- Pd2Pt2Br7Cl, sheet: GGA-PBEsol mixing energy relative to isostructural PdPtCl4 and PdPtBr4 sheets 3.084 meV atom⁻¹
- Br2 Cl2 Pd1 Pt1, 2D sheet: LDA (remark: doubtful: it includes the strain energy of another functional's geometry) mixing energy relative to isostructural PdPtCl4 and PdPtBr4 sheets 1.629 meV atom⁻¹